DFT results

Within rev-vdW-DF2, the reaction Mo((CH3)3CN)2(N(CH3)2)2(g) + 6 AlH3(N(CH3)3)(g) → Mo(s) + 6 AlH2(N(CH3)2)(g) + 4 N(CH3)3(g) + 3 C2H6(g) (remark: this method missed its lab check, putting depositions too far uphill) is found to have an electronic reaction energy of 0.72 eV, a reaction free energy with each gas at 1 bar (200 °C) of -3.82 eV, a reaction free energy with each gas at 1 bar (300 °C) of -4.74 eV and a reaction free energy with each gas at 1 bar (400 °C) of -5.66 eV.
Within r²SCAN+rVV10//rev-vdW-DF2, the reaction 4 IrSi(s) + SiH4(g) → Ir4Si5(s) + 2 H2(g) (remark: not checked against measurements) is found to have an electronic reaction energy of -0.76 eV, a reaction free energy with each gas at 1 bar (200 °C) of -1.17 eV, a reaction free energy with each gas at 1 bar (300 °C) of -1.25 eV and a reaction free energy with each gas at 1 bar (400 °C) of -1.33 eV.
Within RPBE//rev-vdW-DF2, the reaction Ir(C2H4)2Cp(g) → Ir(s) + 23/4 C(s) + 13/4 CH4(g) (remark: this method missed its lab check, putting depositions too far uphill) is found to have an electronic reaction energy of -4.32 eV, a reaction free energy with each gas at 1 bar (200 °C) of -5.63 eV, a reaction free energy with each gas at 1 bar (300 °C) of -5.88 eV and a reaction free energy with each gas at 1 bar (400 °C) of -6.11 eV.
the reaction Rh(acac)(CO)2(g) + 5 O2(g) → Rh(s) + 7 CO2(g) + 7/2 H2(g) (acac: acetylacetonate) was studied in RPBE//rev-vdW-DF2 (remark: this method missed its lab check, putting depositions too far uphill), where its electronic reaction energy equals -19.88 eV, its reaction free energy with each gas at 1 bar (200 °C) equals -22.76 eV, its reaction free energy with each gas at 1 bar (300 °C) equals -23.25 eV and its reaction free energy with each gas at 1 bar (400 °C) equals -23.75 eV.
the reaction W((CH3)3CN)2(N(CH3)2)2(g) → W(s) + 3/2 CH3C(CH2)CH3(g) + 2 CH3NCH2(g) + 2 HCN(g) + 3 H2(g) was studied in RPBE//rev-vdW-DF2 (remark: this method missed its lab check, putting depositions too far uphill), where its electronic reaction energy equals 5.95 eV, its reaction free energy with each gas at 1 bar (200 °C) equals -0.40 eV, its reaction free energy with each gas at 1 bar (300 °C) equals -1.51 eV and its reaction free energy with each gas at 1 bar (400 °C) equals -2.62 eV.
the reaction 3 Al(N(CH3)2)3(g) + Sc(N(CH3)2)3(g) → Al3Sc(s) + 12 CH3NCH2(g) + 6 H2(g) was studied in rev-vdW-DF2 (remark: this method missed its lab check, putting depositions too far uphill), where its electronic reaction energy equals 15.67 eV, its reaction free energy with each gas at 1 bar (200 °C) equals 3.79 eV, its reaction free energy with each gas at 1 bar (300 °C) equals 1.74 eV and its reaction free energy with each gas at 1 bar (400 °C) equals -0.32 eV.
the reaction TiCpCl3(g) + 12 Al(CH3)2Cl(g) → Al3Ti(s) + 6 Al(CH3)Cl2(g) + 3 AlCl(g) + 5/2 C2H2(g) + 18 CH3(g) was studied in RPBE//rev-vdW-DF2 (remark: this method missed its lab check, putting depositions too far uphill), where its electronic reaction energy equals 39.85 eV, its reaction free energy with each gas at 1 bar (200 °C) equals 27.32 eV, its reaction free energy with each gas at 1 bar (300 °C) equals 25.11 eV and its reaction free energy with each gas at 1 bar (400 °C) equals 22.92 eV.
Within RPBE//rev-vdW-DF2, the reaction NbCl5(g) + 2 SiCl4(g) + 13/2 H2(g) → NbSi2(s) + 13 HCl(g) (remark: this method missed its lab check, putting depositions too far uphill) is found to have an electronic reaction energy of 7.19 eV, a reaction free energy with each gas at 1 bar (200 °C) of 4.58 eV, a reaction free energy with each gas at 1 bar (300 °C) of 4.03 eV and a reaction free energy with each gas at 1 bar (400 °C) of 3.49 eV.
the reaction Ru(MeCp)2(g) + 10/3 HCHO(g) → Ru(s) + 6 C2H2(g) + 10/3 CO(g) + 13/3 H2(g) was studied in r²SCAN+rVV10//rev-vdW-DF2 (remark: this method missed its lab check, putting depositions too far uphill), where its electronic reaction energy equals 16.55 eV, its reaction free energy with each gas at 1 bar (200 °C) equals 8.52 eV, its reaction free energy with each gas at 1 bar (300 °C) equals 7.12 eV and its reaction free energy with each gas at 1 bar (400 °C) equals 5.71 eV.
Within r²SCAN+rVV10//rev-vdW-DF2, the reaction PtSi(s) + Pt(MeCp)(CH3)3(g) → Pt2Si(s) + 5 C(s) + 4 CH4(g) (remark: this method missed its lab check, putting depositions too far uphill) is found to have an electronic reaction energy of -5.88 eV, a reaction free energy with each gas at 1 bar (200 °C) of -7.52 eV, a reaction free energy with each gas at 1 bar (300 °C) of -7.82 eV and a reaction free energy with each gas at 1 bar (400 °C) of -8.11 eV.
Within rev-vdW-DF2, the reaction Co(Me-amd)2(g) + 4 SiH3Cl(g) → CoSi2(s) + HMe-amd(g) + CH3NCNCH3(g) + 2 SiCl2(g) + 1/2 C2H4(g) + 6 H2(g) (HMe-amd: N,N'-dimethylacetamidine, Me-amd: N,N'-dimethylacetamidinate) (remark: this method missed its lab check, putting depositions too far uphill) is found to have an electronic reaction energy of 1.23 eV, a reaction free energy with each gas at 1 bar (200 °C) of -2.29 eV, a reaction free energy with each gas at 1 bar (300 °C) of -2.95 eV and a reaction free energy with each gas at 1 bar (400 °C) of -3.62 eV.
Within rev-vdW-DF2, the reaction Pt(CH3)2(CO)2(g) + 2 SiH3Cl(g) → PtSi(s) + SiCl2(g) + 2 CO(g) + 3 H2(g) + 2 CH3(g) (remark: this method missed its lab check, putting depositions too far uphill) is found to have an electronic reaction energy of 3.95 eV, a reaction free energy with each gas at 1 bar (200 °C) of 0.41 eV, a reaction free energy with each gas at 1 bar (300 °C) of -0.23 eV and a reaction free energy with each gas at 1 bar (400 °C) of -0.87 eV.
the reaction Ni(CO)4(g) + 2 SiH3CH3(g) → NiSi2(s) + 4 CO(g) + 2 H2(g) + 2 CH4(g) was studied in RPBE//rev-vdW-DF2 (remark: this method missed its lab check, putting depositions too far uphill), where its electronic reaction energy equals 1.05 eV, its reaction free energy with each gas at 1 bar (200 °C) equals -1.95 eV, its reaction free energy with each gas at 1 bar (300 °C) equals -2.54 eV and its reaction free energy with each gas at 1 bar (400 °C) equals -3.13 eV.
the reaction Ir(acac)(CO)2(g) + 4 Al(CH3)3(g) → IrAl3(s) + AlH2(acac)(g) + 4 C2H2(g) + 2 CO(g) + 5 H2(g) + 4 CH4(g) (acac: acetylacetonate) was studied in RPBE//rev-vdW-DF2 (remark: this method missed its lab check, putting depositions too far uphill), where its electronic reaction energy equals 7.37 eV, its reaction free energy with each gas at 1 bar (200 °C) equals 0.27 eV, its reaction free energy with each gas at 1 bar (300 °C) equals -0.93 eV and its reaction free energy with each gas at 1 bar (400 °C) equals -2.14 eV.
Within r²SCAN+rVV10//rev-vdW-DF2, the reaction 8 AlH3(N(CH3)3)(g) + TaI5(g) → Al3Ta(s) + 5 AlH2I(g) + 8 N(CH3)3(g) + 7 H2(g) (remark: this method missed its lab check, putting depositions too far uphill) is found to have an electronic reaction energy of 2.41 eV, a reaction free energy with each gas at 1 bar (200 °C) of -5.34 eV, a reaction free energy with each gas at 1 bar (300 °C) of -6.80 eV and a reaction free energy with each gas at 1 bar (400 °C) of -8.27 eV.
the reaction 2 Co(EtCp)2(g) + 9/2 [Al(N(CH3)2)3]2(g) + 49/2 H2(g) → Co2Al9(s) + 27 CH3NCH2(g) + 28 CH4(g) was studied in optB88-vdW//rev-vdW-DF2 (remark: this method missed its lab check, putting depositions too far uphill), where its electronic reaction energy equals 16.97 eV, its reaction free energy with each gas at 1 bar (200 °C) equals -4.09 eV, its reaction free energy with each gas at 1 bar (300 °C) equals -8.57 eV and its reaction free energy with each gas at 1 bar (400 °C) equals -12.93 eV.
Within rev-vdW-DF2, the reaction Ni(iPr-dad)2(g) + 2 SiH3Cl(g) → NiSi(s) + 10/3 CH3CHCH2(g) + SiCl2(g) + 2 CH3CN(g) + 2 HCN(g) + 5 H2(g) (iPr-dad: 1,4-diisopropyl-1,4-diazabutadiene) (remark: this method missed its lab check, putting depositions too far uphill) is found to have an electronic reaction energy of 7.02 eV, a reaction free energy with each gas at 1 bar (200 °C) of -1.90 eV, a reaction free energy with each gas at 1 bar (300 °C) of -3.52 eV and a reaction free energy with each gas at 1 bar (400 °C) of -5.14 eV.
Within optB88-vdW//rev-vdW-DF2, the reaction [Al(N(CH3)2)3]2(g) + Ti(N(CH3)2)2Cl2(g) → TiAl(s) + Al(N(CH3)2)Cl2(g) + 1/2 HN(CH3)2(g) + 13/2 CH3NCH2(g) + 3 H2(g) (remark: this method missed its lab check, putting depositions too far uphill) is found to have an electronic reaction energy of 12.12 eV, a reaction free energy with each gas at 1 bar (200 °C) of 4.31 eV, a reaction free energy with each gas at 1 bar (300 °C) of 2.93 eV and a reaction free energy with each gas at 1 bar (400 °C) of 1.55 eV.
Within rev-vdW-DF2, the reaction 3/2 MoSi2(s) + MoO2Cl2(g) → 1/2 Mo5Si3(s) + SiO2(s) + 1/2 SiCl4(g) (remark: this method missed its lab check, putting depositions too far uphill) is found to have an electronic reaction energy of -4.23 eV, a reaction free energy with each gas at 1 bar (200 °C) of -3.56 eV, a reaction free energy with each gas at 1 bar (300 °C) of -3.43 eV and a reaction free energy with each gas at 1 bar (400 °C) of -3.30 eV.
Within optB88-vdW//rev-vdW-DF2, the reaction 3 CoSi(s) + CoH(PF3)4(g) → 4 CoP(s) + 3 SiF4(g) + 1/2 H2(g) (remark: this method missed its lab check, putting depositions too far uphill) is found to have an electronic reaction energy of -9.64 eV, a reaction free energy with each gas at 1 bar (200 °C) of -11.34 eV, a reaction free energy with each gas at 1 bar (300 °C) of -11.66 eV and a reaction free energy with each gas at 1 bar (400 °C) of -11.97 eV.
Within r²SCAN+rVV10//rev-vdW-DF2, the reaction Ir(acac)(CO)2(g) + 15/4 O2(g) → Ir(s) + 3 CO2(g) + 4 CO(g) + 2 H2(g) + 3/2 H2O(g) (acac: acetylacetonate) (remark: this method missed its lab check, putting depositions too far uphill) is found to have an electronic reaction energy of -10.38 eV, a reaction free energy with each gas at 1 bar (200 °C) of -14.71 eV, a reaction free energy with each gas at 1 bar (300 °C) of -15.49 eV and a reaction free energy with each gas at 1 bar (400 °C) of -16.27 eV.
the reaction 3 Mo(PF3)6(g) + SiH4(g) → Mo3Si(s) + 18 PF3(g) + 2 H2(g) was studied in optB88-vdW//rev-vdW-DF2 (remark: this method missed its lab check, putting depositions too far uphill), where its electronic reaction energy equals 8.28 eV, its reaction free energy with each gas at 1 bar (200 °C) equals -5.42 eV, its reaction free energy with each gas at 1 bar (300 °C) equals -7.99 eV and its reaction free energy with each gas at 1 bar (400 °C) equals -10.51 eV.
Within optB88-vdW//rev-vdW-DF2, the reaction 2 Co(iPr-dad)2(g) + SiCl4(g) → Co2Si(s) + 4 CH3CN(g) + 2 C2H4(g) + 10 C2H2(g) + 4 H2(g) + 4 HCl(g) + 4 NH3(g) (iPr-dad: 1,4-diisopropyl-1,4-diazabutadiene) (remark: this method missed its lab check, putting depositions too far uphill) is found to have an electronic reaction energy of 32.82 eV, a reaction free energy with each gas at 1 bar (200 °C) of 11.17 eV, a reaction free energy with each gas at 1 bar (300 °C) of 7.27 eV and a reaction free energy with each gas at 1 bar (400 °C) of 3.36 eV.
the overall reaction Ti(C6H6)2(g) + 2 SiH4(g) = TiSi2(s) + 2 C6H6(g) + 4 H2(g) was studied in r²SCAN+rVV10//rev-vdW-DF2 (remark: this method missed its lab check, putting depositions too far uphill), where its electronic reaction energy equals -1.81 eV, its reaction free energy with each gas at 1 bar (200 °C) equals -3.48 eV, its reaction free energy with each gas at 1 bar (300 °C) equals -3.81 eV and its reaction free energy with each gas at 1 bar (400 °C) equals -4.15 eV.